{"compound": "Nb2InC MAX phase", "space_group": "P63/mmc", "system": "r2SCAN lattice parameters and atomic positions", "method": "HSE06 + Boltzmann transport with a constant mean free path", "remark": "the same calculation in r2SCAN missed its lab check", "apparent carrier density from the size of the mean Hall coefficient at 295 K [×10²² cm⁻³]": 6.30, "Hall mobility at 295 K per nm of mean free path [cm²/(V s)]": 0.663}
{"compound": "SrHg2", "space_group": "P6/mmm", "system": "r2SCAN lattice parameters and atomic positions", "method": "PBEsol + Boltzmann transport with a constant mean free path", "remark": "the same calculation in r2SCAN missed its lab check; the lattice has imaginary phonons at 295 K in one or more functionals", "apparent carrier density from the size of the mean Hall coefficient at 295 K [×10²² cm⁻³]": 8.10, "Hall mobility at 295 K per nm of mean free path [cm²/(V s)]": 0.505}
{"compound": "Hg", "space_group": "Im-3m", "system": "r2SCAN structure", "method": "r2SCAN + Boltzmann transport with a constant mean free path", "remark": "this method missed its lab check; the lattice has imaginary phonons at 295 K in one or more functionals", "apparent carrier density from the size of the mean Hall coefficient at 295 K [×10²² cm⁻³]": 0.793, "Hall mobility at 295 K per nm of mean free path [cm²/(V s)]": 3.33}
{"compound": "LuCoGe2", "space_group": "Cmcm", "system": "r2SCAN structure, axes a < c < b", "method": "r2SCAN + Boltzmann transport with a constant mean free path", "remark": "this method missed its lab check; so anisotropic that a polycrystal's value can lie far from the mean", "apparent carrier density from the size of the mean Hall coefficient at 295 K [×10²² cm⁻³]": 3.63, "Hall mobility at 295 K per nm of mean free path [cm²/(V s)]": 1.31}
{"compound": "CrGa4", "space_group": "Im-3m", "system": "r2SCAN structure", "method": "HSE06 + Boltzmann transport with a constant mean free path", "remark": "the same calculation in r2SCAN missed its lab check; its Fermi surface is small, so slight doping could change this greatly; the mean Hall coefficient's sign depends on the scattering that is assumed; may not be converged", "apparent carrier density from the size of the mean Hall coefficient at 295 K [×10²² cm⁻³]": 0.0602, "Hall mobility at 295 K per nm of mean free path [cm²/(V s)]": 6.31}
{"compound": "La3Pd4Zn4", "space_group": "Immm", "system": "r2SCAN-relaxed structure, a < b < c", "method": "r2SCAN with spin–orbit coupling + Boltzmann transport with a constant mean free path", "remark": "the same calculation in r2SCAN missed its lab check", "apparent carrier density from the size of the mean Hall coefficient at 295 K [×10²² cm⁻³]": 3.81, "Hall mobility at 295 K per nm of mean free path [cm²/(V s)]": 0.903}
{"compound": "CaRhIn4", "space_group": "Pmma", "system": "r2SCAN structure, axes b < c < a", "method": "LAK + Boltzmann transport with a constant mean free path", "remark": "the same calculation in r2SCAN missed its lab check", "apparent carrier density from the size of the mean Hall coefficient at 295 K [×10²² cm⁻³]": 0.933, "Hall mobility at 295 K per nm of mean free path [cm²/(V s)]": 2.29}
{"compound": "LiRh2Ge", "space_group": "Fm-3m", "system": "r2SCAN structure", "method": "PBEsol + Boltzmann transport with a constant mean free path", "remark": "the same calculation in r2SCAN missed its lab check", "apparent carrier density from the size of the mean Hall coefficient at 295 K [×10²² cm⁻³]": 2.08, "Hall mobility at 295 K per nm of mean free path [cm²/(V s)]": 2.73}
{"compound": "LaPdTl", "space_group": "P-62m", "system": "r2SCAN structure", "method": "HSE06 + Boltzmann transport with a constant mean free path", "remark": "the same calculation in r2SCAN missed its lab check; so anisotropic that a polycrystal's value can lie far from the mean", "apparent carrier density from the size of the mean Hall coefficient at 295 K [×10²² cm⁻³]": 1.33, "Hall mobility at 295 K per nm of mean free path [cm²/(V s)]": 2.46}
{"compound": "Ba3Ir4Ge16", "space_group": "I4/mmm", "system": "r2SCAN lattice parameters and atomic positions", "method": "r2SCAN + Boltzmann transport with a constant mean free path", "remark": "this method missed its lab check; the bands' parts of the mean Hall coefficient nearly cancel, so unequal scattering could change even its sign", "apparent carrier density from the size of the mean Hall coefficient at 295 K [×10²² cm⁻³]": 6.33, "Hall mobility at 295 K per nm of mean free path [cm²/(V s)]": 0.405}
{"compound": "La3Pt3Bi4", "space_group": "I-43d", "system": "r2SCAN structure", "method": "r2SCAN with spin–orbit coupling + Boltzmann transport with a constant mean free path", "remark": "the same calculation in r2SCAN missed its lab check; without dispersion, so weakly bound layers or chains may lie too far apart", "apparent carrier density from the size of the mean Hall coefficient at 295 K [×10²² cm⁻³]": 2.65, "Hall mobility at 295 K per nm of mean free path [cm²/(V s)]": 0.428}
{"compound": "Li2PtSb", "space_group": "F-43m", "system": "r2SCAN structure", "method": "HSE06 + Boltzmann transport with a constant mean free path", "remark": "the same calculation in r2SCAN missed its lab check", "apparent carrier density from the size of the mean Hall coefficient at 295 K [×10²² cm⁻³]": 2.45, "Hall mobility at 295 K per nm of mean free path [cm²/(V s)]": 2.19}